compound; space group; case; theory; remark; result
Hf₃Se₄; C2/m; -; PET-OMat-S (machine-learned potential); -; bulk modulus B_0 73 GPa
B₂CNi₂Y; I4/mmm; -; r2SCAN+rVV10; -; electronic DOS in a window of about ±0.2 eV centered on the Fermi energy 0.483 states/eV per atom
Ga₂Ru; Fddd; (0 0 1) surface, 13.0 Å thick layer; mBEEF; doubtful: it includes the strain energy of another functional's geometry; surface energy 1.82 J/m²
CaCu₂Si; R3̄m; (101̄0) surface, 4.7 Å thick layer; r2SCAN meta-GGA; -; electronic DOS in a window of about ±0.2 eV centered on the Fermi energy 0.517 states/eV per atom
Mg5Pt6In; Immm; -; DFT (PBEsol); -; bulk modulus B_0 145 GPa
As8Te3; C2/m; neutral As vacancy (site 3 of 4), 33-atom cell, Te-rich; rMS-RPBEl; doubtful: it includes the strain energy of another functional's geometry; formation energy 0.34 eV
AlMoNiTa; F4̄3m; -; HISS; -; bulk modulus B_0 209 GPa
CrMo₇; R3̄m; neutral molybdenum vacancy (site 1 of 3), 32-atom supercell, Cr-rich conditions; DFT-LDA; doubtful: it includes the strain energy of another functional's geometry; formation energy 3.33 eV
alpha-O₈V₂Zn₃; -; vanadium-site tellurium, 1/4 substitution; DFT (PBEsol); -; ΔE_sub 6.20 eV
Au2Ag2SnBi; I4mm; -; HSE06 hybrid DFT; -; calculated E_gap 0.00 eV
Cu₂O₈Ru₃; C2/m; (1 0 0) surface, 14.1 Å thick layer; r2SCAN+rVV10; -; calculated E_gap 0.00 eV
InPd₆Sb; I4/mmm; -; r2SCAN meta-GGA; -; electronic DOS in a window of about ±0.4 eV centered on the Fermi energy 0.459 states/eV per atom